DFT results

formula, space group, functional, remark, result, expt.
Ga2NbO5, P1, DFT (r2SCAN), -, atomic volume 12 Å³/atom, -
Hg1 In4 Se9 Zn2, P1, hybrid DFT (HSE06), -, theoretical band-gap energy 1.6 eV, -
C1 Ga2 Nb4, Fd-3m, DFT (r2SCAN), -, ρ 8.18 g/cm³; decomposition energy (negative if stable) 54 meV per atom; cohesive energy Ec 6.06 eV/atom; D(EF) 0.32 per eV per atom, -
As2 Mn1 O4, P42/mbc, DFT (r2SCAN), -, maximum local magnetic moment 4.11 Bohr magnetons; μ_0M_s 0.00 T; energy of the lowest non-ferromagnetic order relative to the ferromagnetic state -75 meV per magnetic atom, -
Ag1 Au1 O2 Pt1, P2/m, DFT (r2SCAN), the magnetic order is undecided, maximum local magnetic moment 0.22 Bohr magnetons, -
Na1 O6 Os1 Sr1 Tc1, R3, DFT (r2SCAN), -, maximum local magnetic moment 1.38 Bohr magnetons; μ_0M_s 0.00 T, -
BiAs, Fm-3m, r²SCAN+rVV10, -, atomic volume 26 Å³/atom, -
Ga1 Mn5 N2, Cmcm, DFT (r2SCAN), -, formation energy from the elements -0.4 eV/atom, -
Ga3 N3 O1 Zn1, P1, hybrid DFT (HSE06), -, theoretical band-gap energy 2.6 eV, -
Ir1 O3 V1, R3c, r²SCAN+U, -, theoretical band-gap energy 0.9 eV, -
calcium carbonate, P63/mmc, DFT (r2SCAN), -, ρ 2.24 g/cm³; decomposition energy (negative if stable) 108 meV per atom; cohesive energy Ec 5.97 eV/atom, "CaCO3 (R-3c): density = 2.7 g/cm³ (298 K), cohesive energy = 2849.3 kJ/mol, or 5.9062 eV per atom (298 K, enthalpy of atomisation at 298.15 K)"
In2Ge2S3, I213, r²SCAN+rVV10, -, net spin moment 0.0 μB per atom, -